Computed values

Th2Hg3Sn3 (space group Pmmm), (112) surface; DFT-r2SCAN; surface energy σ 0.8 J m-2
hexagonal Ag2CaZn3 (space group P6/mmm, #191), (21-30) surface plane; DFT-r2SCAN; surface energy σ 1.0 J m-2
cubic As3In4Sb (space group P-43m, #215), (2 1 1) surface plane; r²SCAN+rVV10; surface energy σ 0.8 J m-2
orthorhombic LuN2W (space group Pnma, #62), (0 1 1) surface plane; r²SCAN+rVV10; surface energy σ 2.5 J m-2
orthorhombic MgO2Zn (space group Pmc21, #26), (0 1 0) surface plane; DFT-r2SCAN; surface energy σ 1.2 J m-2
BaGa2As2O7 (space group R32), (11-26) surface; DFT-r2SCAN; surface energy σ 0.8 J m-2
orthorhombic C2InV5 (space group Immm, #71), (0 1 1) surface plane; DFT-r2SCAN; surface energy σ 2.1 J m-2
Na2ZnSiTe4 (space group I-42m), (110) surface; r²SCAN+rVV10 (remark: may be polar); surface energy σ 0.7 J m-2
orthorhombic FeNb8 (space group Fmmm, #69), (1 1 3) surface plane; r²SCAN+rVV10; surface energy σ 2.8 J m-2
orthorhombic B2NiW2 (space group Immm, #71), (0 1 1) surface plane, NSP calculation; DFT-r2SCAN; surface energy σ 3.6 J m-2
rhombohedral HgSSeZn (space group R3m, #160), (10-14) surface plane; r²SCAN+rVV10; surface energy σ 0.5 J m-2
rhombohedral NbW4 (space group R-3m, #166), (11-20) surface plane; DFT-r2SCAN; surface energy σ 3.3 J m-2
Ti3Zn2O (space group P4132), (211) surface; r²SCAN+rVV10; surface energy σ 2.2 J m-2
BiRhTe (space group P213), (210) surface; r²SCAN+rVV10; surface energy σ 1.2 J m-2
wurtzite-stannite Cu2GeHgS4, (0 1 0) surface plane; DFT-r2SCAN; surface energy σ 0.2 J m-2
orthorhombic Ni3Si5Y2 (space group Ibam, #72), (0 2 1) surface plane, NSP calculation; DFT-r2SCAN; surface energy σ 1.5 J m-2